Simulation summary

Formula, Theory, C-H bond length in the transition state (breaking bond) [Å], "Imaginary frequency of the transition state (magnitude, rigid slab) [cm⁻¹]", Total net Bader charge of the adsorbed species in the TS geometry [e], E_ZPE(TS) − E_ZPE(IS) [eV]
the reaction CH2CH(O)CCH* → CHCCH(CH)O* + H* on Rh(100), rev-vdW-DF2, 1.64, 779, -0.88, -0.14